First-principles data

Calculations on a neutral Hf vacancy (15-fold site) in Hf5Mo5Ge6 (space group P321) (32-atom cell) with PBEsol yield a density of states within about 0.4 eV of the Fermi level of 0.622 states/eV per atom. With GW (G0W0 from r2SCAN), we obtain for a Ga dopant on a Ge site (Ga_{Ge}) in SrAl2Ge2O8 (space group P-3, no. 147) (with 12.5% gallium) a theoretical gap between filled and empty levels of 3.456 eV. Calculations on a Pd dopant on an Ag site (Pd_{Ag}) in Ag4Al (space group C2/m, no. 12) (1/24 substitution) with PBEsol yield a substitution energy of -0.72 eV. Calculations on HgTe (mercuric telluride) (space group P3_221, no. 154) with HSE06 yield a theoretical widest gap near the Fermi level of 1.459 eV and a theoretical gap between filled and empty levels of 1.459 eV. When HgTe (phase not stated) is measured, the band gap is 0.0 eV (zero-gap material). With HSE06, we obtain for a neutral Sb-on-As antisite (Sb_{As}) (site 1 of 2) in Ga7PAs2Sb4 (space group Imm2, no. 44) (28-atom cell, chemical potentials of the pure elements) (remark: doubtful: it includes the strain energy of another functional's geometry) a formation energy of 0.44 eV. Calculations on the (010) surface plane of Sr2CaAu (space group Pnma, no. 62) (10.3 Å thin film) with SevenNet-0 (machine-learned potential) yield a surface energy of 0.16 J/m2. With rev-vdW-DF2, we obtain for neutral interstitial Sr (Sr_{i}) in SrPbTeO6 (space group P312, no. 149) (periodic cell with 27 atoms) a theoretical widest gap near the Fermi level of 1.129 eV and a theoretical gap between filled and empty levels of 1.129 eV. Calculations on a B dopant on a C site (B_{C}) (4-fold site) in SnSi7C2Ge6 (space group Cm, no. 8) (1/6 substitution) with LDA (remark: doubtful: it includes the strain energy of another functional's geometry) yield a substitution energy of -0.86 eV. With r2SCAN+D3(BJ)-ATM+SOC, we obtain for a two-dimensional structure of In2SeS (space group P6_3mc, no. 186) (number of layers: 2) an ionization potential of 6.02 eV. Calculations on neutral Li in an interstitial position (Li_{i}) in Sc2FeS4 (space group I4_1/amd, no. 141) (periodic cell with 28 atoms) with optB88-vdW yield a density of states within about 0.4 eV of the Fermi level of 0.350 states/eV per atom, a spin polarisation near the Fermi level of -92.97 %, a net spin moment of the cell of 15 μB and a largest spin moment on one atom of 3.149 μB. Calculations on the (11-20) surface plane of Pb3Sn2Se2Te3 (space group R3m, no. 160) (6.6 Å thin film) with HSE06 yield a theoretical smallest direct gap of 0.994 eV. With r2SCAN+SOC, we obtain for a neutral Cu-on-Ge antisite (Cu_{Ge}) in CuTiGe (space group P6_3mc, no. 186) (36-atom cell, chemical potentials of the pure elements) (remark: doubtful: it includes the strain energy of another functional's geometry) a formation energy of 0.86 eV. Calculations on the (100) surface plane of AgGa2AsSe2 (space group I-4m2, no. 119) (10.0 Å thin film) with r²SCAN yield a surface energy of 0.50 J/m2. With r²SCAN, we obtain for SnGeC4Si2 (space group I-4, no. 82) a formation energy of 0.11 eV/atom. Calculations on the (100) surface plane of RbNa2H3 (space group Immm, no. 71) (7.6 Å thin film) with N12-SX yield an ionization potential of 4.37 eV. Calculations on the (110) surface plane of Ti5Co4Al (space group P4/mmm, no. 123) (6.1 Å thin film) with r²SCAN (remark: doubtful) yield a density of states within about 0.2 eV of the Fermi level of 0.581 states/eV per atom, a spin polarisation near the Fermi level of 1.59 % and a largest spin moment on one atom of 1.483 μB. With PBEsol, we obtain for the (10-10) surface plane of Fe3Al2Ge (space group P6_3/mmc, no. 194) (12.6 Å thin film) a surface energy of 2.18 J/m2. With LDA, we obtain for the (11-20) surface of ZrPd2O6 (space group P-31m) (10.2 Å film) an ionization potential of 6.80 eV. With r²SCAN, we obtain for the (110) surface plane of Y2ZnAl (space group Fm-3m, no. 225) (5.0 Å thin film) a surface energy of 1.19 J/m2. With WC, we obtain for Ni2CuAg5Al2 (space group Pm, no. 6) a volume of 15.0 Å³/atom. With r²SCAN, we obtain for the (100) surface of Ga3Al2P3Sb2 (space group Imm2) (6.1 Å film) an electron affinity of 4.85 eV. Calculations on the (110) surface plane of Sc3RhCo2 (space group P4/mmm, no. 123) (8.8 Å thin film) with PBEsol yield a work function of 4.05 eV. Calculations on YbCuBi (space group Cmc2_1, no. 36) with HSE06 yield a density of states within about 0.4 eV of the Fermi level of 0.059 states/eV per atom. Calculations on the (100) surface of Sr3GeO (space group Pnma) (10.6 Å film) with r²SCAN yield an ionization potential of 1.91 eV. With HSE06, we obtain for IrPt2Al4 (space group C2/m) a volume of 15.1 Å³/atom. Calculations on a neutral O interstitial in Ir4Rh (space group R-3m) (35-atom cell) with r²SCAN yield a density of states within about 0.4 eV of the Fermi level of 0.949 states/eV per atom. With HSE06, we obtain for a Pb dopant on an In site (Pb_{In}) (site 2 of 2) in KInCl3 (space group R-3, no. 148) (with 12.5% lead) a theoretical widest gap near the Fermi level of 2.479 eV and a theoretical gap between filled and empty levels of 0.000 eV. With HSE06, we obtain for CoCu (space group R-3m, no. 166) (remark: doubtful: it includes the strain energy of another functional's geometry) a formation energy of 0.07 eV/atom. With HSEsol+SOC, we obtain for the (001) surface of WPt3 (space group Pmmn) (9.7 Å film) a density of states within about 0.2 eV of the Fermi level of 0.448 states/eV per atom. Calculations on a neutral missing As atom (V_{As}) (site 3 of 5) in In7GaP3As5 (space group P1, no. 1) (32-atom cell, chemical potentials of the pure elements) with PET-OMat-S (machine-learned potential) yield a formation energy of 2.16 eV. With r²SCAN, we obtain for a neutral Cu-on-Y antisite (Cu_{Y}) in YPt2Cu (space group P4/mmm, no. 123) (32-atom cell, chemical potentials of the pure elements) (remark: doubtful) a formation energy of 2.95 eV. Calculations on the (11-20) surface of Ta2NbWC3 (space group R3m) (7.7 Å film) with optPBE-vdW yield a work function of 4.25 eV.